First-principles data

Formula & System & Functional & Remark & Thermodynamically stable charge state over the entire 1L-MoS$_2$ band gap [e] \\
\hline
an O vacancy near the interface of amorphous SiO2 on monolayer MoS2 & 3.2 Å into the amorphous SiO2 from interface 2, at a site bonded to 2 Si & TASK & one site in one model; shallow levels aren't counted & 0.00 \\